DFT results

## P at the Σ7 (21-30)[0001] symmetric tilt grain boundary in hcp Ru, one solute atom per 0.61 nm²
DFT-PBEsol results
remark: the same calculation in r2SCAN missed its lab check
solute binding energy at the most stable site relative to a substitutional site in bulk Ru, negative if bound: -2.19 eV

## Cu at the Ru(0001)/TiN(111) coincidence interface with Ti-terminated TiN, A = 1.01 nm² per solute, coincidence lattice of 16:13 surface meshes, azimuthal rotation 13.9°, TiN strained by 0.3% and 0.3%
RPBE results
remark: not checked against measurements; an idealized interface, with no sites tried inside the TiN
solute binding energy at the most stable site relative to a substitutional site in bulk Ru, negative if bound: -0.58 eV